Simulation summary

formula  symmetry  theory  result  measured
cubic Ba2SbI  Fm-3m  r²SCAN+rVV10  crystal density 5.68 g/cm3; energy above the convex hull of competing phases 76 meV per atom; atomization energy per atom 3.77 eV atom⁻¹  -
Tl2Pt3S4  C2/m  r²SCAN+rVV10  crystal density 9.33 g/cm3; atomization energy per atom 4.35 eV atom⁻¹  -
PdICl  Pc  r²SCAN+rVV10  crystal density 5.54 g/cm3  -
Si9P4H18  R3  r2SCAN  crystal density 0.66 g/cm3; energy above the convex hull of competing phases 23 meV per atom; atomization energy per atom 3.17 eV atom⁻¹  -
monoclinic Cs2TlSrBr5  Pm  r2SCAN  crystal density 4.01 g/cm3; energy above the convex hull of competing phases 43 meV per atom; atomization energy per atom 3.22 eV atom⁻¹  -
cubic PaNH2  Fm-3m  r2SCAN  crystal density 11.77 g/cm3; atomization energy per atom 4.54 eV atom⁻¹; D(E_F) 0.23 per eV per atom  -
rhombohedral Fe2CoPd  R-3m  r2SCAN  crystal density 9.02 g/cm3; energy above the convex hull of competing phases 125 meV per atom; atomization energy per atom 4.59 eV atom⁻¹; D(E_F) 0.89 per eV per atom  -
orthorhombic SmLuO3  Pnma  PBE  crystal density 8.70 g/cm3; energy above the convex hull of competing phases 45 meV per atom  -
orthorhombic Ti2Ni5Pt  Cmcm  PBEsol  crystal density 10.16 g/cm3; D(E_F) 0.16 per eV per atom  -
tetragonal Fe4CoIr3  P4/mmm  r2SCAN  crystal density 13.73 g/cm3; energy above the convex hull of competing phases 31 meV per atom; atomization energy per atom 5.77 eV atom⁻¹; D(E_F) 0.43 per eV per atom  -
monoclinic AcBC2N2  C2/c  PBEsol  crystal density 5.55 g/cm3  -
trigonal Gd8Fe8Br3  P3m1  r²SCAN+rVV10  crystal density 7.45 g/cm3; energy above the convex hull of competing phases 87 meV per atom; atomization energy per atom 4.49 eV atom⁻¹; D(E_F) 0.33 per eV per atom  -
Rb2Ni3Se4  Fmmm  r²SCAN+rVV10  crystal density 5.10 g/cm3; energy above the convex hull of competing phases -57 meV per atom; atomization energy per atom 3.77 eV atom⁻¹  -
orthorhombic VWPt2  Pmm2  r2SCAN  crystal density 17.69 g/cm3; atomization energy per atom 6.43 eV atom⁻¹  -
tetragonal Ba2Sb  I4/mmm  r²SCAN+rVV10  crystal density 5.15 g/cm3; energy above the convex hull of competing phases 22 meV per atom; atomization energy per atom 3.52 eV atom⁻¹; D(E_F) 0.45 per eV per atom  density = 5.23 g/cm³ (La2Sb type, X-ray diffraction)
orthorhombic CsY2F7  Cmmm  r2SCAN  crystal density 4.49 g/cm3; energy above the convex hull of competing phases 69 meV per atom; atomization energy per atom 5.64 eV atom⁻¹  -